When the gas-phase dissociative ionization e⁻ + TaF5(SMe2) → TaF4(SMe2)⁺ + F + 2 e⁻ is calculated with r2SCAN-D4//ωB97X-D3(BJ) (remark: not checked against measurements), the thermochemical threshold at 0 K is 12.55 eV. We ran DFT (LDA) on a two-dimensional GeS monolayer with the SnS-type lattice (εxx = εyy = +1%, geometry optimized from a polar structure) (remark: not checked against measurements) and found that its in-plane 2D stress along armchair (negative if compressive) is 0.56 N/m and its zigzag component of the 2D stress (tension taken as positive) is 0.85 N/m.